r²SCAN with HSE06 band edges run on SrSi/ZnS (110) interface (remark: this method failed its lab check) finished: Schottky barrier to the conduction band = 0.96 eV, Schottky barrier to the valence band = 2.40 eV
r²SCAN+rVV10 with HSE06 band edges run on Ag(111) on Li3PO4(110) (lithiophosphate structure) finished: Schottky barrier to the conduction band = 4.82 eV